formula & case & functional & remark & result \\
\hline
reaction of adsorbed Ti(C$_{2}$H$_{5}$)Cl$_{3}$ with adsorbed H to give adsorbed TiCl$_{3}$ and adsorbed C$_{2}$H$_{6}$ on Al-terminated γ-TiAl(110) & - & RPBE//rev-vdW-DF2 & this method puts whole depositions too far uphill; may include the slab's own magnetism & reaction energy (each species adsorbed separately) -0.36 eV \\
the reaction SiH2F* → SiH2* + F* on Mo(111) & - & RPBE//rev-vdW-DF2 & not checked against measurements & reaction energy (each species adsorbed separately) -0.29 eV \\
scission of CH$_{3}$OH* into CH$_{2}$OH* and H* on the (100) face of the δ phase of Ni$_{2}$Si terminated by Ni (axes b < a < c) & - & r2SCAN+rVV10//rev-vdW-DF2 & not checked against measurements & reaction energy (each species adsorbed separately) 0.41 eV \\
N$_{2}$H$_{4}$* + F* -> NH$_{2}$NH* + HF* on Rh (111) & - & r2SCAN+rVV10//rev-vdW-DF2 & not checked against measurements; the slab's lower magnetic state isn't used & reaction energy (each species adsorbed separately) -0.04 eV \\
amorphous SiOCN with 11% H (modelled as Si40O40N18C10H14) & reaction Si-N + NH3 → Si-NH2 + H-N of one molecule with one Si-N bond, lowest found in a search over such bonds & PBE0-D3(BJ) on r2SCAN+rVV10 geometries & the same calculation in r2SCAN+rVV10 missed its lab check on reaction energies; the glass is a bond-switching model & reaction energy (from the free gas and the empty glass, negative if favourable) -1.03 eV \\
a-TiO$_{2}$ slab with 4.1 surface OH per nm² & reaction O-[C5H13O2Si]* + Hf(NMe2)4 → O-Hf(NMe2)3* + [C5H13O2Si]NMe2* (Hf(NMe2)4 = tetrakis(dimethylamido)hafnium) at a full inhibitor layer of trimethoxy(propyl)silane (bound by Si(nPr)(OMe)3 + H* → SiC5H13O2* + CH4O; 2.0 per nm²), less one molecule per cell,, surface cell area 1.46 nm² & r2SCAN+rVV10 & not checked against measurements; one patch of a glass that a learned potential made; other bonds change too & reaction energy (from the separated reactants to the adsorbed products) -0.63 eV \\
SiHN(CH$_{3}$)$_{2}$* → SiN(CH$_{3}$)$_{2}$* + H* on the Si-terminated tetragonal MoSi$_{2}$(112) surface & - & RPBE//rev-vdW-DF2 & not checked against measurements; the surface itself rearranges & reaction energy (each species adsorbed separately) 0.01 eV \\
the reaction Ru(chd)* + O* → Ru* + cyclo[CH(O)CH2CH2CHCHCH]* on Ru(0001) & chd: 1,3-cyclohexadiene & RPBE//rev-vdW-DF2 & this method puts whole depositions too far uphill & reaction energy (each species adsorbed separately) 1.24 eV \\
*CH$_{3}$CH(CH$_{3}$)NCHCNC(CH$_{3}$)CH$_{3}$ → *CH$_{3}$CH(CH$_{3}$)NCHCNC(CH$_{2}$)CH$_{3}$ + *H over Ni(111) & - & rev-vdW-DF2 & not checked against measurements & reaction energy (each species adsorbed separately) 0.05 eV \\
amorphous Si$_{2}$N$_{2}$O surface terminated with 1.7 NH$_{2}$, 3.4 OH and 3.4 NH groups per nm² & reaction O-H* + SiH3Cl → O-SiH3* + HCl, surface cell area 1.18 nm² & HSE06-D3(BJ)//r2SCAN+rVV10 & not checked against measurements; its edge-sharing tetrahedra may be unusually reactive; one patch of a glass that a learned potential made; the slab has a lower form & reaction energy (from the separated reactants to the adsorbed products) -0.45 eV; reaction energy (from the separated reactants to the separated products) -0.28 eV; desorption energy of the gaseous product 0.16 eV \\
clean Cu(111) & reaction RuO4 → RuO4* (between the inhibitors) at a full inhibitor layer of 1,2,4-triazole (bound by triazole → C2H2N3* + ½ H2; 5.4 per nm²), surface cell area 1.48 nm² & rev-vdW-DF2//r2SCAN+rVV10 & not checked against measurements; a structure isn't fully relaxed; the inhibitors move aside, over an unknown barrier & reaction energy (from the separated reactants to the adsorbed products) -1.20 eV \\
a-HfO$_{2}$ slab with 6.7 surface OH per nm² & reaction GeH4 → GeH3* + H*, surface cell area 1.19 nm² & ωB97M-V//r2SCAN+rVV10 & not checked against measurements; one patch of a glass that a learned potential made; the product is barely a minimum & reaction energy (from the separated reactants to the adsorbed products) 0.92 eV \\
elementary step CO$_{2}$* + * → CO* + O* on RuAl(100) with Al termination & - & rev-vdW-DF2 & not checked against measurements & reaction energy (each species adsorbed separately) 0.47 eV \\
β-Si$_{3}$N$_{4}$(0001) surface terminated with 6.0 OH nm⁻² and 6.0 NH nm⁻² & reaction O-H* + HfCl4 → O-HfCl3* + HCl, surface cell area 1.50 nm² & HSE06-D3(BJ)//r2SCAN+rVV10 & not checked against measurements; the slab has a lower form & reaction energy (from the separated reactants to the adsorbed products) -0.22 eV; reaction energy (from the separated reactants to the separated products) 0.17 eV; reaction energy (from the separated reactants to the separated products, with the surface annealed) -0.26 eV; desorption energy of the gaseous product 0.40 eV \\
a-SiO$_{2}$ slab with 4.1 surface OH per nm² & reaction Mo(CO)6 → Mo(CO)5* + CO at a full inhibitor layer of 2,2,6,6-tetramethyl-3,5-heptanedione (enol) (bound by Hthd + OH* → C11H19O2* + H2O; 1.4 per nm²), surface cell area 1.45 nm² & ωB97M-V//r2SCAN+rVV10 & not checked against measurements; one patch of a glass that a learned potential made; the reference layer relaxed to a lower form; the slab has a lower form & reaction energy (from the separated reactants to the adsorbed products) 0.40 eV \\
Al(C$_{2}$H$_{5}$)$_{2}$I(ads) → Al(C$_{2}$H$_{5}$)I(ads) + C$_{2}$H$_{5}$(ads) on mixed-terminated (Al/Sc) Al$_{3}$Sc(111) & - & r2SCAN+rVV10//rev-vdW-DF2 & this method puts whole depositions too far uphill; an adsorbate has partly split & reaction energy (each species adsorbed separately) 0.01 eV \\
amorphous MoO3 with 4.1 OH per nm² (a model of molybdenum's native oxide) & reaction Ru(dmpd)2 → C14H21Ru* + H* (by C-H scission; Ru(dmpd)2 = bis(2,4-dimethylpentadienyl)ruthenium), 1.46 nm² cell & r2SCAN+rVV10 & not checked against measurements; one patch of a glass that a learned potential made & reaction energy (from the separated reactants to the adsorbed products) -0.29 eV \\
reaction Ti(CH3)2Cp2* + H* → Ti(CH3)2(Cp)* + CpH* on Al-terminated Al3Ti(110) & - & optB88-vdW//rev-vdW-DF2 & this method puts whole depositions too far uphill & reaction energy (each species adsorbed separately) -0.18 eV \\
*CHNH$_{2}$ → *CHNH + *H over Co(0001) & - & r2SCAN+rVV10//rev-vdW-DF2 & not checked against measurements & reaction energy (each species adsorbed separately) -0.69 eV \\
the reaction CH2CHCCH* → CHCHCCH* + H* on Si-terminated IrSi(011) (axes b < a < c) & - & rev-vdW-DF2 & not checked against measurements & reaction energy (each species adsorbed separately) 0.11 eV \\
Al–CH$_{2}$CHCH$_{2}$ bond cleavage in adsorbed Al(CH$_{2}$CHCH$_{2}$), giving Al* + CH$_{2}$CHCH$_{2}$*, on Al/Ir-terminated IrAl(110) & - & RPBE//rev-vdW-DF2 & this method puts whole depositions too far uphill & reaction energy (each species adsorbed separately) -0.08 eV \\
Si(100)(2×1)-H, one H atop each dimer atom & etch step H(g) → H (on the site's own Si), with the surface's Ge-Si parted (the first reaction of H• near the Si-Si back bond of (*Ge)(*Si)(*SiH)SiH; Ge in place of one of the site's Si neighbours), 1.18 nm² supercell & RPBE//r2SCAN+rVV10 & not checked against measurements & reaction energy (from the separated reactants to the product) -1.03 eV \\
MoO$_{2}$(NH$_{3}$)Cl$_{2}$* dissociation to MoO$_{2}$Cl$_{2}$* + NH$_{3}$* on β-Mo$_{2}$N(001) (Mo/N termination) & - & rev-vdW-DF2 & this method puts whole depositions too far uphill; the program warned about an electronic state & reaction energy (each species adsorbed separately) -0.17 eV \\
reaction SiCH3* → CH3* + Si* on Si-terminated C54-TiSi2(111) & - & RPBE//rev-vdW-DF2 & not checked against measurements; the surface itself rearranges & reaction energy (each species adsorbed separately) 0.35 eV \\